Calculated properties

r2SCAN+rVV10 run on hydroxylated monoclinic ZrO2(001), with 7.5 bridging OH per nm², reaction O-H* + SiMe3(NMe2) → O-SiMe3* + HNMe2 (first ligand exchange), 1.07 nm² cell finished: d(H–N) at the TS (bond formed) = 1.05 Å, d(Si–O) at the TS (bond formed) = 2.11 Å, d(O–H) at the TS (bond cleaved) = 2.13 Å, d(Si–N) at the TS (bond cleaved) = 1.90 Å, lower bound on ν_imag at the transition state = 90 cm-1
r2SCAN+rVV10 run on beta-Si3N4 (0001) surface, 6.0 NH2/nm² + 6.0 NH/nm², reaction N-SiH2(NEt2)* + NH3 → N-SiH2(NH2)* + HNEt2 (co-reactant's ligand exchange; following N-H* + SiH2(NEt2)2 → N-SiH2(NEt2)* + HNEt2; the grafted Si is bonded to one NH of the surface), 1.50 nm² surface cell finished: d(H–N) at the TS (bond formed) = 1.42 Å, d(Si–N) at the TS (bond formed) = 1.88 Å, d(N–H) at the TS (bond cleaved) = 1.20 Å, d(Si–N) at the TS (bond cleaved) = 2.08 Å, lower bound on ν_imag at the transition state = 1068 cm-1
r2SCAN+rVV10 run on clean (100) surface of TiN, reaction PhCOOH → C7H5O2* + H* (by O-H scission, with the H going to the surface's N; PhCOOH = benzoic acid), 1.16 nm² supercell (remark: a structure isn't fully relaxed) finished: dTS(H–N) of the bond formed in the reaction = 1.39 Å, dTS(O–H) of the bond cleaved in the reaction = 1.17 Å, lower bound on ν_imag of the transition state = 1141 cm-1, zero-point energy of the transition state less that of the separated reactants = -0.15 eV
r2SCAN+rVV10 run on alpha-cristobalite SiO2 (101) surface, single silanol coverage 4.9 /nm², reaction O-Hf(NEtMe)(OH)2* + H2O → O-Hf(OH)3* + HNEtMe (co-reactant's ligand exchange; following O-H* + Hf(NEtMe)4 → O-Hf(NEtMe)3* + HNEtMe and then O-Hf(NEtMe)3* + H2O → O-Hf(NEtMe)2(OH)* + HNEtMe and then O-Hf(NEtMe)2(OH)* + H2O → O-Hf(NEtMe)(OH)2* + HNEtMe; the grafted Hf is bonded to one O and one OH of the surface), 1.63 nm² surface cell finished: d(H–N) at the TS (bond formed) = 1.48 Å, d(Hf–O) at the TS (bond formed) = 2.33 Å, d(O–H) at the TS (bond cleaved) = 1.11 Å, d(Hf–N) at the TS (bond cleaved) = 2.14 Å, lower bound on ν_imag at the transition state = 436 cm-1
r2SCAN+rVV10 run on OH-terminated β-Ga2O3(010) with 5.8 terminal OH/nm² plus 5.8 bridging OH/nm², reaction O-H* + SnMe(NMe2)3 → O-SnMe(NMe2)2* + HNMe2 (first ligand exchange), 1.37 nm² surface cell finished: d(H–N) at the TS (bond formed) = 1.62 Å, d(Sn–O) at the TS (bond formed) = 2.36 Å, d(O–H) at the TS (bond cleaved) = 1.08 Å, d(Sn–N) at the TS (bond cleaved) = 2.23 Å, lower bound on ν_imag at the transition state = 67 cm-1
r2SCAN+rVV10 run on hydroxylated monoclinic HfO2(-111), with 2.3 terminal OH and 2.3 bridging OH per nm², reaction O-H* + SiH2(NEt2)2 → O-SiH2(NEt2)* + HNEt2 (first ligand exchange), 1.31 nm² cell (remark: the reference surface relaxed to a lower form) finished: d(H–N) at the TS (bond formed) = 1.35 Å, d(Si–O) at the TS (bond formed) = 1.77 Å, d(O–H) at the TS (bond cleaved) = 1.17 Å, d(Si–N) at the TS (bond cleaved) = 1.83 Å, lower bound on ν_imag at the transition state = 567 cm-1
r2SCAN+rVV10 run on clean Cu(111), reaction C6H6N* + H2O → aniline + OH* at a full inhibitor layer of aniline (bound by aniline → C6H6N* + ½ H2; 5.4 per nm²), 1.48 nm² supercell (remark: the reference surface relaxed to a lower form) finished: dTS(H–N) of the bond formed in the reaction = 1.31 Å, dTS(O–H) of the bond cleaved in the reaction = 1.18 Å, N-Cu interatomic distance at the TS geometry (shorter of two bonds broken in the reaction) = 2.01 Å, longer of the two scissile N–Cu bond lengths in the TS geometry = 3.13 Å, lower bound on ν_imag of the transition state = 899 cm-1, zero-point energy of the transition state less that of the separated reactants = 0.00 eV
r2SCAN+rVV10 run on hydroxylated hexagonal La2O3(0001), with 10.0 OH per nm², reaction O-Hf(NEtMe)3* + H2O → O-Hf(NEtMe)2(OH)* + HNEtMe (co-reactant's ligand exchange; following O-H* + Hf(NEtMe)4 → O-Hf(NEtMe)3* + HNEtMe; the grafted Hf is bonded to one O and one OH of the surface), 1.20 nm² cell finished: d(H–N) at the TS (bond formed) = 1.39 Å, d(Hf–O) at the TS (bond formed) = 2.91 Å, d(O–H) at the TS (bond cleaved) = 1.15 Å, d(Hf–N) at the TS (bond cleaved) = 2.24 Å, lower bound on ν_imag at the transition state = 517 cm-1